{"formula": "α-cristobalite SiO2(101) with 4.9 Cl per nm²", "case": "surface Cl atom (bonded to O of the adsorbate; 0.3 Å above the adsorbate-free surface's top heavy atom) beside reacted atomic O (turned into ClO (with Cl from the slab, on Si)), coverage 0.61 per nm²", "xc": "r²SCAN+rVV10", "remark": "other products may be lower", "distance from surface Cl to the bonded O atom of the adsorbate [Å]": 1.69}